{"formula": "tetragonal Mo2 Nb2 Ru1", "sg": "I4/mmm", "xc": "r2SCAN", "mass density [g/cm³]": 9.842, "mean nearest-neighbor separation [Å]": 2.739, "unit-cell edge length a [Å]": 3.184, "c [Å]": 15.93, "avg. NN distance at the Ru site (8 neighbors) [Å]": 2.755}
{"formula": "orthorhombic Co2 Mo1 Ta3", "sg": "Fmm2", "xc": "r2SCAN", "mass density [g/cm³]": 14.03, "mean nearest-neighbor separation [Å]": 2.538, "unit-cell edge length a [Å]": 4.910, "lattice parameter b [Å]": 8.642, "c [Å]": 8.445, "avg. NN distance at the Ta site (15 neighbors) [Å]": 2.946}
{"formula": "rhombohedral N8 Sn5 Zr1", "sg": "R-3m", "xc": "r2SCAN", "mass density [g/cm³]": 7.102, "mean nearest-neighbor separation [Å]": 2.119, "unit-cell edge length a [Å]": 6.432, "c [Å]": 15.60, "average distance from the Sn site to its first coordination shell [Å]": 2.162}
{"formula": "trigonal Ba1 Ga2 La1 Zn2", "sg": "P-3m1", "xc": "r2SCAN", "mass density [g/cm³]": 5.892, "mean nearest-neighbor separation [Å]": 2.923, "unit-cell edge length a [Å]": 4.657, "c [Å]": 8.201, "avg. NN distance at the Ga site (3 neighbors) [Å]": 2.689}
{"formula": "monoclinic Au1 Cl2 I1 K3 Rb1", "sg": "Pm", "xc": "r2SCAN", "mass density [g/cm³]": 3.333, "mean nearest-neighbor separation [Å]": 3.245, "unit-cell edge length a [Å]": 8.116, "lattice parameter b [Å]": 4.698, "c [Å]": 8.247, "β angle of the conventional unit cell [degrees]": 108.8}
{"formula": "Cu3P", "sg": "P63/mmc", "xc": "PBEsol", "mass density [g/cm³]": 7.502, "mean nearest-neighbor separation [Å]": 2.304, "unit-cell edge length a [Å]": 4.000, "c [Å]": 7.078, "average distance from the Cu site to its first coordination shell [Å]": 2.545, "observed": "Cu3P (P63cm): density 7.147 g/cm³"}
{"formula": "rhombohedral Be1 Cd3 Se4", "sg": "R3m", "xc": "HSE06", "mass density [g/cm³]": 5.303, "mean nearest-neighbor separation [Å]": 2.496, "unit-cell edge length a [Å]": 4.160, "c [Å]": 41.50, "avg. NN distance at the Cd site (4 neighbors) [Å]": 2.623}
{"formula": "monoclinic Cd1 Li2 Se3 Sn1 Te1", "sg": "Cm", "xc": "HSE06", "mass density [g/cm³]": 4.566, "mean nearest-neighbor separation [Å]": 2.581, "unit-cell edge length a [Å]": 8.617, "lattice parameter b [Å]": 8.467, "c [Å]": 7.412, "β angle of the conventional unit cell [degrees]": 124.9}